DFT results

| Crystal | Space group | Case | Theory | Remark | E_f [eV] |
|---|---|---|---|---|---|
| Ru4NbTaTi2 | R-3m, No. 166 | neutral antisite ruthenium on the tantalum sublattice, 32-site supercell, all Δμ = 0 relative to the elemental phases | PET-MAD-S 1.6 (machine-learned potential) | - | 1.3 |
| Mn2CaO4 | C2/c, No. 15 | neutral manganese vacancy defect (site 1 of 2), 28-site supercell, all Δμ = 0 relative to the elemental phases | DFT (PBE) | - | 2.9 |
| AlGa5N4As2 | P3m1, No. 156 | neutral arsenic vacancy defect (next to 3 Al and 1 Ga), 36-site supercell, all Δμ = 0 relative to the elemental phases | DFT (PBEsol) | - | -0.9 |
| AuSrSi3 | I4mm, No. 107 | neutral nitrogen at an interstitial site, biaxial ε∥ = +0.75%, (001) plane in the ordered lattice's basis, cell size 25 atoms, μi at pure-element values | PET-OMat-S (machine-learned potential) | - | -0.1 |
| Pb2SSe | R-3m | neutral Se-on-S antisite, 28-atom cell, from the pure elements | PET-OMAD-S (machine-learned potential) | - | 0.1 |
| Ga3Lu | Pm-3m, No. 221 | neutral gallium interstitial, supercell size: 32 atoms, chemical potential limit: Lu-rich | r2SCAN meta-GGA | doubtful | 1.7 |
| GeSi2N4 | Pm, No. 6 | neutral nitrogen vacancy defect (site 2 of 8), 28-site supercell, all Δμ = 0 relative to the elemental phases | SCAN | doubtful: it includes the strain energy of another functional's geometry | 4.0 |
| Pt3ZnO6 | Cmmm | neutral O vacancy (4-fold site), 30-atom cell, from the pure elements | SevenNet-l3i5 (machine-learned potential) | - | 2.4 |
| Ta5As4 | I4/m | neutral Ta vacancy (12-fold site), 27-atom cell, As-rich | DFT (PBEsol) | - | 2.2 |
| Nb5TaZr2N5 | Pmm2, No. 25 | neutral nitrogen vacancy defect (site 4 of 5), 26-site supercell, all Δμ = 0 relative to the elemental phases | r2SCAN meta-GGA | - | 3.0 |
| HfSi3O8 | C2/m, No. 12 | neutral silicon vacancy defect (site 2 of 2), 24-site supercell, all Δμ = 0 relative to the elemental phases | MACE-MPA-0 (machine-learned potential) | - | 12.6 |
| VWS4 | P-6m2, No. 187 | neutral tungsten vacancy defect, 24-site supercell, all Δμ = 0 relative to the elemental phases | DFT-LDA | doubtful: it includes the strain energy of another functional's geometry | 6.5 |
| SnSi4C5 | R3m | neutral C vacancy (site 4 of 5), 40-atom cell, from the pure elements | PW91 | doubtful: it includes the strain energy of another functional's geometry | 3.0 |
| ordered In0.4Ga0.6N | R3m, No. 160 | neutral lithium at an interstitial site, 30-site supercell, all Δμ = 0 relative to the elemental phases | PET-OMat-S (machine-learned potential) | - | 0.1 |
| tetragonal WSi2 | I4/mmm | neutral N interstitial, 27-atom cell, Si-rich | DFT (PBE) | doubtful: it includes the strain energy of another functional's geometry | 3.1 |
| PtAs2 | P-3m1, No. 164 | neutral platinum vacancy defect, supercell size: 27 atoms, chemical potential limit: As-rich | PET-MAD-S 1.6 (machine-learned potential) | doubtful: it includes the strain energy of another functional's geometry | 0.6 |
| Zr4CN3 | R-3m | neutral C vacancy, 32-atom cell, from the pure elements | DFT (PBE) | - | 1.7 |
| ordered In0.5Al0.5N | R-3m, No. 166 | neutral indium vacancy defect, 28-site supercell, all Δμ = 0 relative to the elemental phases | DFT (PBEsol) | - | 3.4 |
| NbSiC2 | R3m | neutral Nb vacancy, 28-atom cell, from the pure elements | DFT (PBEsol) | doubtful: it includes the strain energy of another functional's geometry | 3.7 |
| H4CdZnO4 | P2/m, No. 10 | neutral oxygen vacancy defect (1-fold site), 30-site supercell, all Δμ = 0 relative to the elemental phases | DFT-LDA | doubtful: it includes the strain energy of another functional's geometry | 3.6 |
| Ag2Na | Fd-3m, No. 227 | neutral sodium vacancy defect, supercell size: 24 atoms, chemical potential limit: Ag-rich | MACE-MPA-0 (machine-learned potential) | - | 0.7 |
| Ti2ZrO | Cmmm, No. 65 | neutral titanium vacancy defect, 32-site supercell, all Δμ = 0 relative to the elemental phases | WC | doubtful: it includes the strain energy of another functional's geometry | 2.3 |
| ZrNCl | R-3m, No. 166 | neutral hydrogen at an interstitial site, 24-site supercell, all Δμ = 0 relative to the elemental phases | MACE-MPA-0+D3(BJ) (machine-learned potential) | - | 1.1 |
| ordered Zr0.5Ti0.5N | Pmmn, No. 59 | neutral nitrogen vacancy defect (next to 2 Ti and 4 Zr), 32-site supercell, all Δμ = 0 relative to the elemental phases | DFT (PBE) | - | 2.9 |
| HfZr3CN3 | Pmmm | neutral Hf-on-Zr antisite (site 1 of 2), 32-atom cell, from the pure elements | PET-MAD-S 1.6 (machine-learned potential) | - | 0.0 |
| CdSiH6 | R-3, No. 148 | neutral cadmium vacancy defect, 32-site supercell, all Δμ = 0 relative to the elemental phases | DFT (PBE) | doubtful | 1.8 |
| Ni2LaSi | R-3m, No. 166 | neutral lanthanum vacancy defect, 32-site supercell, all Δμ = 0 relative to the elemental phases | PET-OMat-S (machine-learned potential) | - | 3.3 |
| ordered Hf0.25Ti0.75Si2 | Amm2, No. 38 | neutral titanium vacancy defect (site 2 of 2), 36-site supercell, all Δμ = 0 relative to the elemental phases | DFT-LDA | doubtful: it includes the strain energy of another functional's geometry | 3.2 |
| Ta2O5 | Cmmm | neutral Cu interstitial, under +1.5% of biaxial strain in the (001) plane, 42-atom cell, Ta-rich | DFT-LDA | doubtful: it includes the strain energy of another functional's geometry | 1.7 |
| SnGeO4 | P2/c | neutral Ge vacancy, 24-atom cell, from the pure elements | DFT (PBEsol) | - | 11.9 |
| GaAs | Cmc21, No. 36 | neutral gallium vacancy defect, biaxially strained by +1% in the (10-10) plane, supercell of 32 atoms, arsenic-rich | PBEsol+D3 | doubtful: it includes the strain energy of another functional's geometry | 2.7 |
| ordered Ta0.5Nb0.5P | Cm, No. 8 | neutral phosphorus vacancy defect (site 6 of 6), 36-site supercell, all Δμ = 0 relative to the elemental phases | DFT (PBEsol) | - | 4.5 |